First-principles data

Q: What does r2SCAN+rVV10 give for the (02-21) facet of F3 N1 O1 in R3m?
A: The E_surf is 0.07 J m⁻².

Task: estimate the DFT (r2SCAN) result for the (116) facet of As1 Cd1 Pd1 in I4/mmm.
Answer: E_surf 0.78 J m⁻²

Q: What does DFT-PBEsol give for the (211) facet of A15 Ta3Sb?
A: The E_surf is 2.19 J m⁻².

Task: estimate the r2SCAN+rVV10 result for the (10-11) facet of Cu4 S1 Se3 in P63/mmc.
Answer: E_surf 0.64 J m⁻²

Q: What does DFT (r2SCAN) give for the (001) facet of Ca4 Mn8 Na4 Sb5 Sn3 in Pmm2?
A: The E_surf is 0.35 J m⁻².

Q: What does DFT (r2SCAN) give for the (001) facet of Ba3 O5 Ti1 in Amm2?
A: The E_surf is 0.75 J m⁻².

Q: What does DFT (r2SCAN) give for the (01-15) surface of NaTaO3 in R-3c?
A: The E_surf is 1.24 J m⁻².

Task: estimate the r2SCAN+rVV10 result for the (101) facet of Al1 Cu1 Te2 in I-42d.
Answer: E_surf 0.56 J m⁻²

Task: estimate the r2SCAN+rVV10 result for the (10-11) facet of Ag2 Cd3 I18 Mg5 in P321 (remark: perhaps lowered by a distortion).
Answer: E_surf 0.23 J m⁻²

Q: What does DFT (r2SCAN) give for the (111) surface of cubic Sc2O3 in Ia-3?
A: The E_surf is 1.14 J m⁻².

Task: estimate the r2SCAN+rVV10 result for the (10-17) facet of Bi1 S2 Tl1 in R-3m.
Answer: E_surf 0.39 J m⁻²

Task: estimate the DFT (r2SCAN) result for the (31-1) surface of LiTi3O4 in C2/m.
Answer: E_surf 1.04 J m⁻²

Task: estimate the DFT (r2SCAN) result for the (10-10) facet of Re1 Zr8 in R-3.
Answer: E_surf 1.73 J m⁻²

Q: What does DFT-PBEsol give for the (010) surface of CrB in Cmcm (no spin)?
A: The E_surf is 3.66 J m⁻².

Q: What does DFT (r2SCAN) give for the (100) surface of sulvanite Cu3NbTe4 in P-43m?
A: The E_surf is 0.41 J m⁻².

Q: What does DFT (r2SCAN) give for the (11-2) facet of Ca1 Cd3 O12 Sn2 Ti2 in P1?
A: The E_surf is 1.22 J m⁻².

Task: estimate the DFT (r2SCAN) result for the (11-1) surface of La2Lu(BO3)3 in P21/c (remark: perhaps lowered by a distortion).
Answer: E_surf 0.91 J m⁻²

Q: What does DFT (r2SCAN) give for the (10-1) facet of La1 Sb2 Se6 Y1 in P21/c?
A: The E_surf is 0.36 J m⁻².

Task: estimate the r2SCAN+rVV10 result for the (101) facet of Au1 S2 Tl1 in I-42d (remark: perhaps lowered by a distortion).
Answer: E_surf 0.29 J m⁻²

Task: estimate the DFT (r2SCAN) result for the (101) surface of MoTc2Ge in P42/mmc.
Answer: E_surf 1.96 J m⁻²

Q: What does r2SCAN+rVV10 give for the (20-1) surface of Bi2Mo3Te3 in C2/m?
A: The E_surf is 0.22 J m⁻².

Task: estimate the r2SCAN+rVV10 result for the (101) facet of Cl1 F1 in I4mm (remark: perhaps lowered by a distortion).
Answer: E_surf 0.15 J m⁻²

Task: estimate the DFT (r2SCAN) result for the (111) surface of CaGe2O5 in Pbam.
Answer: E_surf 1.27 J m⁻²

Task: estimate the r2SCAN+rVV10 result for the (110) facet of F13 N1 O2 W2 in P-1.
Answer: E_surf 0.13 J m⁻²